Simulation summary

We ran ωB97X-D3(BJ) on gas-phase ligand exchange between Nb(CH<sub>3</sub>)<sub>2</sub>Cl<sub>3</sub> and Al(CH<sub>3</sub>)<sub>3</sub> to form Nb(CH<sub>3</sub>)<sub>3</sub>Cl<sub>2</sub> and Al(CH<sub>3</sub>)<sub>2</sub>Cl and found that its first reactant's reacting Nb–Cl bond length is 2.31 Å, its Mayer bond index for the Nb-Cl bond that reacts in the first reactant is 1.15, its net charge on the Nb atom in reactant 1 by Hirshfeld partitioning is 0.77 e, its reacting Al-C bond distance in reactant 2 is 1.96 Å, its Mayer bond order of the reacting Al-C bond in the second reactant is 1.05 and its charge on the aluminum centre in the second reactant by Hirshfeld partitioning is 0.59 e.